First-principles data

cubic Y2O3 (space group Ia-3, cubic), K-on-Y substitution, site 8a at 0 0 0 by r2SCAN with HSE06 band edges (remark: further charges may be stable) => ZPL energy for electron capture by the -1 charge state 4.15 eV, relaxation energy for electron capture in charge state -1 1.14 eV, average phonon energy for electron capture in charge state -1 50 meV, lower bound to the Huang-Rhys S factor for electron capture at a centre in charge state -1 22.9, classical barrier for electron capture by multiphonon emission at a center of charge -1 1.98 eV, emission peak energy for radiative electron capture in charge state -1 3.01 eV
BaMo4O8(PO4)2 (space group I-42m), self-trapped hole by r2SCAN meta-GGA => trapping energy 0.81 eV, height of the level above the top of the valence band 1.81 eV, strain energy of the distorted lattice 1.00 eV